| Formula | Space group | Method | Result |
|---|---|---|---|
| monoclinic CrP2O6 | C2/m, No. 12 | r2SCAN+U | calculated Eg^dir 3.05 eV |
| Rb2CoPdCl6 | Fm-3m | r2SCAN+U+rVV10 | volume 23.9 Å³ per atom |
| monoclinic CoB2O4 | Pc, No. 7 | r2SCAN meta-GGA | volume 8.4 Å³ per atom |
| BaMnF4 | Cmc21 | r2SCAN with spin-orbit coupling in second variation | K (r2SCAN) 0.00 MJ/m³; magnetic anisotropy energy (MAE) per magnetic atom calculated with the r²SCAN functional 0.002 meV; r2SCAN orbital moment on the atom with the largest magnetic moment 0.000 μ_B |